DFT (r2SCAN) predicts that a (101)-oriented surface of tetragonal AgBiOSe [P4/nmm, no. 129] (3.7 Å film) has a surface energy of 0.46 J/m².
PET-MAD-S 1.6 (machine-learned potential) predicts that the (100) surface of NaSr3Sb2H [Immm] (9.4 Å film) has a surface energy of 0.86 J/m².
DFT (r2SCAN) gives a (110)-oriented surface of orthorhombic Hf3TaNi2 [Fmm2, no. 42] (4.4 Å film) a surface energy of 2.17 J/m².
Stillinger-Weber (force field) gives the (010) surface of HgZn2Te3 [Cc] (19.8 Å film) a surface energy of 0.57 J/m².